First-principles data

r²SCAN gives CoInLa2Sn (space group No. 123) a bulk modulus K of 61 GPa.
r²SCAN gives Ni2Sn5 (space group No. 15) a mean Bader basin volume V_Bader of Ni of 15.3 Å³ and a mean Bader basin volume V_Bader of Sn of 22.8 Å³.
r2SCAN+U+rVV10 gives Br6FePd (space group No. 12) a net magnetization of 0.0 μB/atom.
r²SCAN gives Mg3Pd5 (space group No. 65) an average interband dielectric loss factor ε″ over the 800–2500 nm band of 23.
r²SCAN gives BaInPdSn2 (space group No. 107) a Ba 5d PDOS at E_F (states/eV/Ba atom) of 0.31, a Pd 4d PDOS at E_F (states/eV/Pd atom) of 0.17, an In 5s PDOS at E_F (states/eV/In atom) of 0.056, an In 5p PDOS at E_F (states/eV/In atom) of 0.31, a Sn 5s PDOS at E_F (states/eV/Sn atom) of 0.057 and a Sn 5p PDOS at E_F (states/eV/Sn atom) of 0.28.
r²SCAN gives Rh2TaGa (space group I4/mmm) (remark: metallic, and in good metals electrons carry most of the heat) an electronic heat conductivity λ_e at 300 K by the Wiedemann–Franz–Lorenz law of 22 W/m-K, a K/G of 2.90, a speed of sound (longitudinal) of 5.24 km/s, a shear sound velocity of 2.55 km/s, a mean acoustic wave velocity of 2.86 km/s, a Θ_D of 348 K and a minimal lattice thermal conductivity (k_min) of 0.96 W/m-K.
r²SCAN predicts that Mg2Si2SrZn2 (space group No. 166) has an electric field gradient V_zz at Sr of -0.97 ×10²¹ V/m², a quadrupole asymmetry parameter for strontium of 0.00, an unsigned quadrupole coupling constant (QCC) of Sr of 7.17 MHz, a highest nuclear quadrupole resonance frequency of strontium of 1.19 MHz, an electric field gradient V_zz at Mg of -0.20 ×10²¹ V/m² and a quadrupole asymmetry parameter for magnesium of 0.00.
r2SCAN+U predicts that MnNb2O6 (space group No. 12) has an average QTAIM charge of Mn of 1.62 e, an average QTAIM charge of Nb of 2.82 e and an average QTAIM charge of O of -1.21 e.
r2SCAN+rVV10 gives Cs5I6Rb (space group No. 12) a Rb–I nearest-neighbor distance of 3.71 angstrom and a Cs–I nearest-neighbor distance of 3.81 angstrom.
r²SCAN predicts that Al4CoIrY2 (space group No. 38) has an elastic constant C11 of 162 GPa, an elastic constant C12 of 93.4 GPa, an elastic constant C13 of 63.3 GPa, an elastic constant C22 of 186 GPa, an elastic constant C23 of 65.6 GPa and an elastic constant C33 of 127 GPa.
r²SCAN gives Ge2O7SrTi (space group No. 5) a hydrostatic bulk modulus of 113 GPa.
r²SCAN gives Mg2AgGa (space group P4/mmm) a Mg–Ag nearest-neighbor distance of 2.87 angstrom and a Mg–Ga nearest-neighbor distance of 2.88 angstrom.
r²SCAN predicts that Cu2Na2PaSe4 (space group No. 12) has a CBM effective mass of 2.60 m₀.
r²SCAN gives Pd6GaAs (space group P4/mmm) an average QTAIM charge of Pd of -0.15 e, an average QTAIM charge of Ga of 0.68 e and an average QTAIM charge of As of 0.21 e.
HSE06 gives S4Sc6Si (space group No. 63) a calculated bandgap of 0.0 eV.
r2SCAN+U predicts that CoFNa2O4P (space group No. 60) has an electron DOS mass m_de of 25 m₀, an electron effective density of states (Nc) at 300 K of 3.1e+21 cm⁻³, an energy difference from the first conduction band to the next with the same spin of 0.00 eV, a hole DOS mass m_dh of 24 m₀, a valence band effective density of states N_v at 300 K of 2.9e+21 cm⁻³ and a ΔE to next VB (same spin) of 0.00 eV.
r²SCAN gives Ag2AlSr6 (space group No. 69) a reflectivity for light of wavelength 450 nm of 38 %, a reflectivity for light of wavelength 550 nm of 69 %, a reflectivity for light of wavelength 633 nm of 70 % and a reflectivity for light of wavelength 650 nm of 70 %.
r2SCAN+rVV10 shifted to the HSE06 gap predicts that Cl5CuKTl2 (space group No. 72) has an a-axis refractive index at 589 nm of 2.13, a b-axis refractive index at 589 nm of 1.62 and a c-axis refractive index at 589 nm of 1.29.
r2SCAN+U predicts that Li2NiP2O7 (space group P21) has a mean atomic spin moment of nickel including its induced spin density of 2 Bohr magnetons.
r²SCAN predicts that AgCuHfZn (space group No. 216) has a lightness in the CIE L*a*b* color space of 71, a colour parameter a* of 11, a colour coordinate b* of 7 and a chroma in the CIE L*a*b* colour space of 13.
r²SCAN predicts that GeOsRuTi (space group No. 216) has a density of states at the Fermi energy including spin-orbit interaction of 0.004 per eV per atom.
r²SCAN gives CoIr3 (space group No. 47) a size of the spin moment per cobalt atom with spin-orbit interaction included of 1.85 Bohr magnetons.
r²SCAN gives YPt2Ag (space group I4/mmm) a reflectivity for light of wavelength 450 nm of 54 %, a reflectivity for light of wavelength 550 nm of 58 %, a reflectivity for light of wavelength 633 nm of 57 % and a reflectivity for light of wavelength 650 nm of 57 %.
r²SCAN gives F5IrK (space group No. 15) an electric field gradient V_zz at K of -0.22 ×10²¹ V/m², a quadrupole asymmetry parameter for potassium of 0.89, an unsigned quadrupole coupling constant (QCC) of K of 0.323 MHz and a highest nuclear quadrupole resonance frequency of potassium of 0.182 MHz.